Calculated properties

## amorphous-like RuO₂ layer on Ru(0001) with 3.8 surface OH per nm² (modelling Ru's native oxide), tricarbonyl(trimethylenemethane)ruthenium adsorbed on a full inhibitor layer of butanethiol (bound by BuSH + OH* → C4H9S* + H2O; 3.8 per nm²), 1.57 nm² cell, gas at 10 Pa
transition-state theory on optB88-vdW//r²SCAN+rVV10 results
remark: not checked against measurements; its electronic state is in doubt; one patch of a glass that a learned potential made; with estimated vibrations
log10 of the equilibrium fractional coverage by the intact molecule, ignoring reactions (250 °C): -6.8

## amorphous In-Ga-Zn-O (In:Ga:Zn = 1:1:2), O atom (bonded to 2 Ga; to 1 In and 2 Ga without the defect; 3.54 Å from the defect) at an O vacancy (charge 0; the missing O was bonded to 2 In and 2 Zn; nearest metals Zn at 1.7 Å, In at 2.2 Å, In at 2.6 Å, Zn at 3.0 Å and Ga at 3.1 Å)
r²SCAN results
remark: such values missed their lab check; a learned potential made the glass
quadrupole coupling C_Q of ¹⁷O: -4.36 MHz
field-gradient asymmetry η: 0.63

## wurtzite Al0.75Sc0.25N with O on 6.25% of the anion sites and compensating vacancies on 2.08% of the cation sites, (0001) film at +3% biaxial strain, one quasi-random Al35Sc12N45O3 cell
r²SCAN results
remark: not checked against measurements
lattice constant a: 3.322 Å
lattice constant c: 4.857 Å

## IrO(chd)* dissociation to IrO* + chd* on the (111) surface of iridium, chd: 1,3-cyclohexadiene
RPBE//rev-vdW-DF2 results
activation barrier from the adsorbed reactant: 1.63 eV

## Al(111)/w-Al₀.₆₇Sc₀.₃₃N(0001)/Al(111) capacitor in short circuit, 8 cation planes thick, ordered alloy with zigzag chains of the rarer cation, fcc Al strained to fit the film, abrupt single-domain model, with 1/3 H added for each outermost cation at its top interface, polarized toward the top interface, at the interface that the polarization points toward
r²SCAN+rVV10 results
remark: not checked against measurements; an electrode reconstructed
greatest height of the film's N beyond its outermost cations: -0.51 Å

## interstitial oxygen in amorphous indium zinc oxide (In:Zn = 5:1), at a site where it rests at charge 0 as a peroxide ion, with O bonded to In at 2.26 Å, In at 2.33 Å, and O bonded to Zn at 2.06 Å, In at 2.29 Å, In at 2.36 Å
r²SCAN results
remark: a learned potential made the glass; not checked against measurements, and a related check on crystals missed; a single hole may be bound too weakly; one site in one model
transition level below conduction band (0/-1): 0.13 eV
transition level below conduction band (-1/-2): 0.36 eV
transition level above valence band (0/-1): 0.57 eV
transition level above valence band (-1/-2): 0.34 eV

## a-Al₂O₃ with a surface OH coverage of 7.2 per nm², bis(cyclopentadienyl)dihydridomolybdenum adsorbed on a full inhibitor layer of (dimethylamino)trimethylsilane (bound by SiMe3(NMe2) + H* → SiC3H9* + C2H7N; 2.7 per nm²), 1.11 nm² cell
transition-state theory on HSE06-D3(BJ)//r²SCAN+rVV10 results
remark: not checked against measurements; one patch of a glass that a learned potential made; the slab has a lower form; with estimated vibrations
Arrhenius activation energy of molecular desorption (250 °C): 0.63 eV
log10 of the rate constant of molecular desorption in s⁻¹ (150 °C): 9.6
log10 of the rate constant of molecular desorption in s⁻¹ (250 °C): 11.0
log10 of the rate constant of molecular desorption in s⁻¹ (350 °C): 12.0

## rupture of the Si–N linkage upon OH⁻ attack on Si(NHSiH₃)(NH₂)₂–NH₂ (a molecular model of silicon nitride) in aqueous media, 3 further explicit waters, etchant at 1 mol/L, associative path
ωB97M-V/SMD//B3LYP-D4 results
remark: this method missed its lab check; the change with temperature is unreliable; ωB97M-V's Si-N barriers are far below those from measured etch rates
Gibbs energy barrier at 80 °C (largest rise from the reactants or any minimum reached first): 72.0 kJ/mol
log10 of the Eyring rate per bond in s⁻¹ (80 °C, 1 mol/L of etchant): 2.2

## the gas-phase dissociation Ru(CO)4(PH3)⁻ → Ru(CO)3(PH3)⁻ + CO
ωB97M-V//ωB97X-D3(BJ) results
remark: not checked against measurements; the ion is at best metastable
dissociation energy at 0 K: 0.29 eV

## beta-silicon carbide, copper replacing carbon (Cu_C), charge +3, Cu relaxed off the site, like an interstitial beside a vacancy
r²SCAN results
on-site force constant of Cu (softest direction): 9.2 eV/Å²
on-site force constant of Cu (intermediate direction): 14.7 eV/Å²
on-site force constant of Cu (stiffest direction): 14.7 eV/Å²

## WF₂(ads) → WF(ads) + F(ads) on the W(110) surface
r²SCAN+rVV10//rev-vdW-DF2 results
remark: this method puts whole depositions too far uphill
reaction energy (each species adsorbed separately): 0.23 eV

## adsorbate-free Mo (110) facet, N atom (in C6H16NSi; bonded to 2 C and Si) of reacted SiH3(NiPr2) (split into C6H16NSi (on Mo) and H (on Mo)), coverage 0.89 per nm²
PBEsol ΔSCF on r²SCAN+rVV10 geometries results
remark: not checked against measurements; other products may be lower
core-level N 1s binding-energy shift (relative to N bonded to 2 C and Si in gaseous SiH3(NiPr2), after adding the adsorbate-free surface's work function): -0.95 eV

## α-cristobalite SiO₂(101) surface with 2.4 trimethylsiloxy groups/nm² and 2.4 OH/nm², etch step (*O)Si(CH3)3 + HCl(g) → (*O)SiCl(CH3)2 + CH4(g) (HCl replacing CH3), 1.63 nm² cell
transition-state theory on r²SCAN+rVV10 results
remark: this method missed its lab check on barriers
log10 of the rate of crossing the barrier in s⁻¹ (from the gas at 1 Torr, per free site, 25 °C): -20.4
log10 of the rate of crossing the barrier in s⁻¹ (from the gas at 1 Torr, per free site, 250 °C): -10.7
log10 of the rate of crossing the barrier in s⁻¹ (from the gas at 1 Torr, per free site, 600 °C): -5.4
log10 of the rate constant of crossing the barrier in s⁻¹ (from the adsorbed state, 25 °C): -18.2
log10 of the rate constant of crossing the barrier in s⁻¹ (from the adsorbed state, 250 °C): -5.2
log10 of the rate constant of crossing the barrier in s⁻¹ (from the adsorbed state, 600 °C): 1.7

## clean (010) facet of β-Ga₂O₃, top Ga atom (originally bonded to 3 O) carrying 2 HCOO (the surface has 2 H on its O atoms), 1.37 nm² cell
r²SCAN+rVV10 results
remark: a state may be metastable; the surface is metastable, as it has a lower form
Bader charge of the Ga atom: 1.97 e
total Bader charge of the ligands: -1.36 e
outward displacement of the Ga atom: 0.28 Å
length of the Ga atom's shortest bond to the surface: 1.79 Å
number of the Ga atom's remaining bonds to the surface: 2

## gaseous SiH3F, name: fluorosilane
PBE0-D3(BJ)//ωB97X-D3(BJ) results
vertical ionization energy: 12.47 eV

## cubic diamond (carbon), Feᵢ diffusion, path: the lowest for long-range travel, charge +1
r²SCAN results
remark: this method missed its lab check
lowest principal value of the saddle's elastic dipole less the ground state's orientation average (positive if it expands the crystal): -10.0 eV
middle principal value of the saddle's elastic dipole less the ground state's orientation average (positive if it expands the crystal): 8.5 eV
highest principal value of the saddle's elastic dipole less the ground state's orientation average (positive if it expands the crystal): 14.3 eV

## TiCuSi (Pnma), r2SCAN structure, axes b < a < c
r²SCAN + Boltzmann transport with a constant mean free path results
remark: not checked against measurements
transverse orbital magnetoresistance Δρ/ρ (averaged over three axes, with field times mean free path at 100 T nm): 1.6 %
transverse orbital magnetoresistance Δρ/ρ (averaged over three axes, with field times mean free path at 1000 T nm): 44 %
longitudinal orbital magnetoresistance Δρ/ρ (averaged over three axes, with field times mean free path at 100 T nm): 0.98 %
longitudinal orbital magnetoresistance Δρ/ρ (averaged over three axes, with field times mean free path at 1000 T nm): 27 %

## cubic BAs (F-43m), In on B's site, neutral
HSE06 (partly with r²SCAN force constants) + T-matrix results
remark: not checked against measurements; from a small supercell, whose images affect the defect strongly
resonant phonon-scattering frequency: 2.8 THz

## β-Si₃N₄(0001) with 6.0 NH₂/nm² and 6.0 NH/nm², band of the symmetric N-C stretch of CH3 bonded to N (mixed with the rock of CH3 bonded to N; 2 modes per cell) at the reacting site after the step N-H* + SiMe2(NMe2)2 → N-SiMe(NMe2)2* + CH4, 1.5 nm² cell
GGA-PBEsol results
remark: not checked against measurements; the product may have lower forms
infrared intensity (per cell, field normal to the surface): 38 km/mol

## Ta(NMe2)5 adsorbed on bare Si(100), with buckled dimers (p(2×2)), coverage 0.85 per nm², intact
r²SCAN+rVV10 results
remark: partly dissociated, with a bond stretched by over 18%; at best metastable, as a reacted form is lower in r2SCAN+rVV10
deformation energy of the surface: 0.92 eV
deformation energy of the adsorbate: 2.41 eV
interaction energy of the deformed adsorbate and surface: -5.50 eV
nonlocal dispersion term of the adsorption energy: -0.96 eV

## AlZr (Cmcm, orthorhombic), 0.2 at.% excess Al
r²SCAN + dilute-defect thermodynamics results
remark: this method missed its lab check on diffusion in compounds; a lower path may exist
effective activation energy at 300 °C of diffusion by the Al vacancy, formation plus migration (along b): 7.81 eV
effective activation energy at 300 °C of diffusion by the Al antisite-vacancy pair, formation plus migration (along b): 4.10 eV
effective activation energy at 300 °C of diffusion by the Zr antisite-vacancy pair, formation plus migration (along b): 7.66 eV
effective activation energy at 300 °C of diffusion by the divacancy, formation plus migration (along b): 6.62 eV

## amorphous In-Zn-O with In:Zn = 2:1, In atom (neighbours O at 2.10, 2.12, 2.16, 2.18 and 2.41 Å; nearest metal In at 3.27 Å; 3.98 Å from the defect) at an O vacancy (charge +1; the missing O was bonded to 4 In; nearest metals In at 1.7 Å, In at 2.4 Å, In at 2.5 Å, In at 2.8 Å and Zn at 3.6 Å)
LAK on r²SCAN geometries results
remark: a learned potential made the glass; it may ionize in a larger cell; this form is never the stable one in HSE06
net s spin on the atom (in its PAW sphere): 0.002 electrons
net p spin on the atom (in its PAW sphere): -0.001 electrons
net d spin on the atom (in its PAW sphere): 0.003 electrons

## MoOClBr⁺ → Br⁺ + MoOCl in the gas phase
ωB97M-V//ωB97X-D3(BJ) results
remark: not checked against measurements
dissociation energy at 0 K: 6.19 eV

## TiAl3 (I4/mmm), Ni migration by the vacancy mechanism, on Al's site, paired with a vacancy of Al
RPBE on r²SCAN geometries results
remark: not checked against measurements; activation energies built on it missed their lab check
migration barrier (within the (001) plane): 1.25 eV
upper bound on the migration barrier (in all three dimensions): 1.51 eV
top of the highest hop in which the guest moves (above the lowest guest-vacancy pair): 1.25 eV

## titanium disilicide (010) (Fddd, orthorhombic), outer planes as cut: Si/Si/Ti/Si at depths of 0.0/0.6/1.4/2.1 Å, axes: 4.8 × 8.3 × 8.5 Å
rev-vdW-DF2 results
remark: not checked against measurements
surface energy (at mid-range chemical potentials): 2.1 J/m2
surface energy (Si-poor limit): 2.1 J/m2
surface energy (Si-rich limit): 2.0 J/m2

## gaseous Zr(CH2SiMe3)Cl3, name: trichloro(trimethylsilylmethyl)zirconium
B2GP-PLYP-D3(BJ)//ωB97X-D3(BJ) results
remark: not checked against measurements
vertical ionization energy: 9.64 eV
adiabatic ionization energy (the cation is rearranged): 8.83 eV
vertical electron affinity: 0.56 eV
adiabatic electron affinity: 1.17 eV
anion vertical detachment energy: 1.76 eV

## Ge₂LaPd₂ (I4/mmm, tetragonal), r2SCAN structure
PBEsol + Boltzmann transport with a constant mean free path results
remark: the same calculation in r2SCAN missed its lab check
apparent carrier density from the size of the mean Hall coefficient at 295 K: 9.89 ×10²² cm⁻³
Hall mobility at 295 K per nm of mean free path: 0.516 cm²/(V s)

## amorphous In-Ga-Zn-O (In:Ga:Zn = 2:1:1), Zn atom (neighbours O at 1.92 and 1.93 Å; H at 1.64 and 1.65 Å; nearest metal In at 2.85 Å; 1.54 Å from the defect) at an O vacancy holding two H (charge 0; as two H on metals; the missing O was bonded to 1 In, 1 Ga and 1 Zn; nearest metals Zn at 1.5 Å, Ga at 2.0 Å, In at 2.2 Å, Ga at 2.8 Å and Zn at 3.7 Å)
HSE06 ΔSCF on r²SCAN geometries results
remark: not checked against measurements; a learned potential made the glass
core-level Zn 2p binding-energy shift (relative to its element's mean in the defect-free film): 0.38 eV

## gas-phase dissociative ionization e⁻ + GaBr3(py) → GaBr2(py)⁺ + Br + 2 e⁻, py: pyridine
r²SCAN-D4//ωB97X-D3(BJ) results
remark: not checked against measurements
thermochemical threshold energy at 0 K: 9.85 eV

## the reaction 2 Ru(C6H6)(chd)(g) + 6 SiH3Cl(g) → Ru2Si3(s) + 2 C6H6(g) + 3 SiCl2(g) + 6 C2H2(g) + 11 H2(g), chd: 1,3-cyclohexadiene
ωB97M-V with measured sublimation enthalpies and rev-vdW-DF2's formation energy of the solid results
remark: this method missed its lab check
reaction enthalpy at 298 K: 10.83 eV

## substitutional Hf at a site 2.3 Å below the Pt(111) surface
RPBE on rescaled rev-vdW-DF2 geometries results
remark: the same calculation in rev-vdW-DF2 missed its lab check on pure metals
substitution energy (Hf taken from solid Hf, Pt returned to solid Pt): -4.92 eV
segregation energy (from the like site 4.6 Å deep, negative if this site is favored): -0.42 eV

## c-boron phosphide, germanium replacing phosphorus (Ge_P), charge -1
GGA-PBEsol results
distance from Ge to B (the 4 nearest B): 2.05 Å
stretching force constant between Ge and B (the 4 nearest B): 9.9 eV/Å²